First-principles data

HSE06 hybrid DFT gives the niobium iron phosphide NbFeP [Pnma, no. 62] a calculated band gap E_g of 0.00 eV.

HSE06 hybrid DFT predicts that Ca2(O2)Cl2 [C2/m, no. 12] has a calculated band gap E_g of 5.03 eV.

r2SCAN meta-GGA gives Nb5Fe [Cmmm] a calculated band gap E_g of 0.00 eV.

HSE06 hybrid DFT predicts that Ac3O4Br [Cmcm, no. 63] has a calculated band gap E_g of 4.27 eV.

HSE06 hybrid DFT predicts that vanadium trifluoride oxide (VOF3) [P1, no. 1] has a calculated band gap E_g of 4.88 eV.

HSE06 hybrid DFT gives Rb3TeF [Pm-3m, no. 221] a calculated band gap E_g of 3.15 eV.

HSE06 hybrid DFT gives the calcium bismuth plutonium oxide CaBi2PuO8 [Cmmm, no. 65] a calculated band gap E_g of 0.00 eV.

HSE06 hybrid DFT gives the yttrium titanium telluride Y2TiTe4 [C2/m, no. 12] a calculated band gap E_g of 1.08 eV.

r²SCAN+rVV10 predicts that vacancy-ordered double perovskite cesium hexaiodotellurate(IV) has a calculated band gap E_g of 1.46 eV. Experiment gives it a band gap of 1.5 eV (indirect).

r2SCAN meta-GGA predicts that Y2MnCoGe2C [Cm, no. 8] has a calculated band gap E_g of 0.00 eV.

HSE06 hybrid DFT gives the rubidium americium oxide Rb5AmO4 [Pmmn, no. 59] a calculated band gap E_g of 1.81 eV.

HSE06 hybrid DFT predicts that Ba(BF4)2 [C2/m] has a calculated band gap E_g of 10.62 eV.

HSE06 hybrid DFT gives the calcium platinum vanadium oxide CaPtV2O8 [P-3m1, no. 164] a calculated band gap E_g of 3.39 eV.

HSE06 hybrid DFT gives Fr2NbBr4Cl2 [I4/mmm, no. 139] a calculated band gap E_g of 1.58 eV.

HSE06 hybrid DFT predicts that the potassium lithium manganese bromide KLiMnBr4 [P21/m, no. 11] has a calculated band gap E_g of 4.76 eV.

HSE06 hybrid DFT predicts that KAgS2O7 [P-1] has a calculated band gap E_g of 4.96 eV.

HSE06 hybrid DFT gives the potassium thallium iron bromide KTlFe2Br8 [P-1, no. 2] a calculated band gap E_g of 2.95 eV.

HSE06 hybrid DFT predicts that Ba4SI4 [C2/m, no. 12] has a calculated band gap E_g of 0.00 eV.

HSE06 hybrid DFT predicts that Ho4GaSbS9 [Aea2, no. 41] (remark: 4f levels left out) has a calculated band gap E_g of 3.14 eV.

HSE06 hybrid DFT gives NSe2 [P1, no. 1] a calculated band gap E_g of 1.74 eV.

r2SCAN meta-GGA predicts that the lead cerium nitride PbCeN [P4/nmm, no. 129] has a calculated band gap E_g of 0.00 eV.

HSE06 hybrid DFT predicts that LaAl(PO4)2 [P-3, no. 147] has a calculated band gap E_g of 7.43 eV.

r2SCAN meta-GGA gives Sn2(SO4)3 [R-3, no. 148] a calculated band gap E_g of 3.77 eV.

r2SCAN meta-GGA gives the Sr-Au-Ga-Sn compound Sr2Au4GaSn3 [P-4m2, no. 115] a calculated band gap E_g of 0.00 eV.